| formula | symmetry | system | theory | remark | mean electron mass [m_e] |
|---|---|---|---|---|---|
| SnZnCdO$_{4}$ | Pmma | uniaxial strain ∥ [001]: -3% | optB88-vdW | - | 0.16 |
| Sc$_{2}$MgSe$_{2}$S$_{2}$ | C2 | - | mTASK | doubtful | 1.54 |
| LaPS | Pnma | uniaxial strain ∥ [100]: +3% | PBEsol | doubtful: the gap is so narrow that the bands may be inverted | 0.33 |
| TiPbBa$_{2}$O$_{6}$ | Fm$\bar{3}$m | (001) biaxial strain, ε$_{∥}$ = +3%, ε$_{⊥}$ = 0 | GLLB-SC | doubtful | 0.42 |
| C30H12O4 | P-1 | - | r2SCAN+D3(BJ) | doubtful | 3.10 |
| Rb2Na3Br5 | C2/m | - | WC | - | 0.34 |
| Ca$_{3}$SO$_{6}$ | R$\bar{3}$ | - | PBEsol | - | 0.93 |
| Sr2CdAsSb | Cmc21 | - | r2SCAN | - | 0.14 |